With TM, we obtain for a neutral vacancy on the rubidium sublattice in ordered Rb0.5Na2.5As in Immm (32 atoms/cell) (remark: doubtful: the moment doesn't fit the electron count, so bands are partly filled on this k-mesh) a total magnetization of the cell of 0.595 Bohr magnetons and a largest local magnetic moment (spin contribution) of 0.055 Bohr magnetons.
Calculations on Mn2FeCo in Pmm2 with DFT-PBEsol yield a unit cell dimension a of 2.436 Å, a lattice constant b of 3.877 Å and a c of 4.249 Å.